Calculated properties

At the r2SCAN level, Cd2Te3O8 (P1, no. 1) shows an energy of formation of -1.17 eV/atom.
At the r²SCAN+rVV10 level, NaCaSnBrCl4 (P21/c, no. 14) shows an energy of formation of -1.94 eV/atom.
According to r²SCAN+rVV10, Cs2HgSnTe4 (C2/c, no. 15) has an energy of formation of -0.71 eV/atom.
At the HSE06 level, LiGdSiO4 (I-4, no. 82) shows an energy of formation of -3.01 eV/atom.
At the r2SCAN level, MnCu7 (C2/m, no. 12) shows an energy of formation of -0.01 eV/atom.
According to r²SCAN+U, CaThV2O8 (I-4, no. 82) has an energy of formation of -3.14 eV/atom.
At the r²SCAN+rVV10 level, TaAs2 (C2/m, no. 12) shows an energy of formation of -0.56 eV/atom.
At the r2SCAN level, Mn7Co (Im-3m, no. 229) shows an energy of formation of -0.02 eV/atom.